Simulation summary

Au1 O1 Se1 Y1 (Cmme); HSE06; volume 18.8 Å³ per atom
Hf1 N1 Ti4 (C2/c); PET-MAD-S 1.6 (machine-learned potential); volume 15.9 Å³ per atom
In6N4PAs (P3m1), -1% biaxial strain in the (0001) plane; mBEEF; volume 18.8 Å³ per atom
Mg1 S1 Te3 Zn3 (Amm2), +2% [100] uniaxial strain; r2SCAN; volume 27.6 Å³ per atom
F6 Sr1 W1 (Fm-3m), initialized in the I4/m phase; PET-MAD-S 1.6 (machine-learned potential); volume 21.2 Å³ per atom
Cd3 S6 Te2 Zn5 (P3m1); HSE06; volume 24.2 Å³ per atom
Ga1 Hf4 N2 Sc1 (P-6m2); PET-OMat-S (machine-learned potential); volume 16.7 Å³ per atom
Au7Ge (Fm-3m); rMS-RPBEl; volume 17.2 Å³ per atom
Co20 Cu2 Fe1 Mn1 (Amm2); r2SCAN (remark: doubtful); volume 11.0 Å³ per atom
Fe1 In1 Nb1 Ru1 (F-43m), under biaxial strain of -1.5% in the (001) plane; MACE-MPA-0 (machine-learned potential); volume 15.4 Å³ per atom
Pt5O8 (F-43m); r2SCAN; volume 13.4 Å³ per atom
Cd2 S2 Se3 Te1 Zn4 (Cm), +1% [001] uniaxial strain; PET-OMAD-S+D3(BJ) (machine-learned potential); volume 23.3 Å³ per atom
Co1 Ge2 Ru1 Si2 (R-3m); SevenNet-l3i5 (machine-learned potential); volume 14.8 Å³ per atom
Cd1 Mn1 Te2 (Cm), under biaxial strain of -1% in the (001) plane; SevenNet-0 (machine-learned potential); volume 33.8 Å³ per atom
As4 C2 O4 Se3 (C2/c); r²SCAN+D3(BJ); volume 20.7 Å³ per atom
SnPdTe3Se (P3m1), +1.5% biaxial strain in the (0001) plane; MACE-MPA-0 (machine-learned potential); volume 26.9 Å³ per atom
Ge2 H6 O2 S1 (Cmcm); rVV10 (remark: doubtful: two programs disagree under rVV10); volume 13.7 Å³ per atom
Mg2Pb3S3Se2 (Imm2), -1% biaxial strain in the (001) plane; HSE06; volume 24.0 Å³ per atom
Mo4 Ti3 (I4/mmm); HSE06; volume 15.9 Å³ per atom
Nb1 Ni2 Sn2 Y1 (R3m); PBEsol; volume 19.0 Å³ per atom
Hf3 Ni2 Pd1 (P4/mmm); r2SCAN (remark: doubtful); volume 16.6 Å³ per atom
Be1 Pb3 S3 Se1 (Pmmm); r2SCAN; volume 24.2 Å³ per atom
Co3 Si1 (Cmcm); r2SCAN; volume 10.5 Å³ per atom
As2 Ba1 Ge1 O8 (C2/m), under biaxial strain of +0.8% in the (001) plane; r2SCAN; volume 14.2 Å³ per atom